First-principles data

HgMg<sub>2</sub>SeTe<sub>4</sub>Zn<sub>2</sub> (Cm) | GGA-PBEsol | formation enthalpy: -0.54 eV per atom
Mn<sub>2</sub>VZn (P4/mmm) | GGA-PBEsol (remark: doubtful) | formation enthalpy: -0.08 eV per atom